DFT results

compound; functional; result
Fm-3m Ag(110) on top of Fm-3m PbF2(110); r2SCAN+rVV10; "shortest nearest-neighbour distance across the interface 2.42 Å; interface dipole 0.871 eV"
Pmmn Cu3Al(001) on top of Pna21 MgSiN2(120); r2SCAN+rVV10; "shortest nearest-neighbour distance across the interface 1.82 Å; interface dipole 0.0567 eV"
Fm-3m Au(111) on top of Fm-3m Li2S(111); r2SCAN+rVV10; "shortest nearest-neighbour distance across the interface 2.59 Å; interface dipole 1.85 eV"
P21/m HfTe3(001) on top of R-3c InF3(01-12); r2SCAN+rVV10; "shortest nearest-neighbour distance across the interface 2.79 Å; interface dipole -0.115 eV"
Fm-3m NaCl(100) on top of I-42d SiO2(110), fit 2; r2SCAN+rVV10; shortest nearest-neighbour distance across the interface 2.08 Å
Fm-3m Ag(100) on top of I4/mmm Ba3In2O6(001); r2SCAN+rVV10; "shortest nearest-neighbour distance across the interface 2.39 Å; interface dipole 1.44 eV"
Fm-3m Ag(111) on top of P42/nmc HfO2(001); r2SCAN+rVV10; "shortest nearest-neighbour distance across the interface 2.36 Å; interface dipole -0.0140 eV"
Fm-3m YH2(111) on P63/mmc BN(0001); r2SCAN+rVV10; "shortest nearest-neighbour distance across the interface 2.95 Å; interface dipole 0.479 eV"
F-43m BeSe(110) on top of P3121 AlAsO4(01-12); r2SCAN+rVV10; shortest nearest-neighbour distance across the interface 1.45 Å
Fm-3m Pd(100) on C2/m Ga2O3(100), fit 2; r2SCAN+rVV10; "shortest nearest-neighbour distance across the interface 2.31 Å; interface dipole 0.435 eV"
P4/nmm PbClF(001) on Pm-3m SrZrO3(100); r2SCAN+rVV10; "shortest nearest-neighbour distance across the interface 2.80 Å; interface dipole 1.84 eV"
P63/mmc Ti(10-11) on top of Fd-3m Ge(100); r2SCAN+rVV10; "shortest nearest-neighbour distance across the interface 2.54 Å; interface dipole -0.270 eV"
Im-3m Mo(100) on P42/nmc HfO2(001); r2SCAN+rVV10; "shortest nearest-neighbour distance across the interface 2.04 Å; interface dipole -0.644 eV"
Fm-3m Ag(111) on top of Fm-3m Li3Sb(111), fit 4; r2SCAN+rVV10; "shortest nearest-neighbour distance across the interface 2.44 Å; interface dipole 1.65 eV"
Pm-3n W(110) on top of Pm-3m BaSnO3(110); r2SCAN+rVV10; "shortest nearest-neighbour distance across the interface 1.85 Å; interface dipole 0.241 eV"
Fd-3m LaPt2(110) on Fd-3m ZnAl2O4(110); r2SCAN+rVV10; "shortest nearest-neighbour distance across the interface 2.29 Å; interface dipole -0.856 eV"